compound; case; method; remark; A_iso(⁶⁷Zn) [MHz]; ⁶⁷Zn hyperfine principal value (smallest in magnitude) [MHz]; principal ⁶⁷Zn hyperfine coupling constant of intermediate magnitude [MHz]; principal value of A(⁶⁷Zn) with the largest magnitude [MHz]
a-InGaZnO4 (low density, 4.75 g/cc); "Zn atom (neighbours O at 1.79, 1.82 and 2.27 Å; nearest metal Zn at 2.90 Å; 2.9 Å from the defect) at an O vacancy (charge +1; the missing O was bonded to 1 In, 1 Ga and 2 Zn; nearest metals Zn at 2.1 Å, Ga at 2.2 Å, In at 2.4 Å, Zn at 2.9 Å and Zn at 2.9 Å)"; r²SCAN; "not checked against measurements; a learned potential made the glass; the isotropic part lacks core polarization; this form is never the stable one in HSE06"; -24.1; -22.0; -22.8; -27.6